First-principles data

Sr3MnFeO7 (I4mm)
functional: HSE06
calculated band gap: 0.00 eV

RbPaF6 (Cmme), at 7.5 GPa
functional: PBE0
calculated band gap: 7.13 eV

SiC (silicon carbide) (#156), +1% [1-100] uniaxial strain
functional: r²SCAN
calculated band gap: 2.05 eV
lab value: unstrained SiC (hexagonal, P63mc): band gap 2.86 eV (single crystal, 300 K, indirect, optical absorption)

Hf2S8SnZr (#1)
functional: HSE06+D3(BJ)
calculated band gap: 1.48 eV

Al2Co3Ru (#8), with the lattice vectors of Co3NiAl2
functional: HISS
remark: doubtful: the cell isn't fully relaxed
calculated band gap: 0.00 eV

BaO6SrTiZr (#99)
functional: GGA-PBEsol
calculated band gap: 1.98 eV

VFe (P4/nmm)
functional: LDA+SOC
calculated band gap: 0.00 eV

La2OSeF2 (R-3m), at 4 GPa
functional: HSE06
calculated band gap: 3.89 eV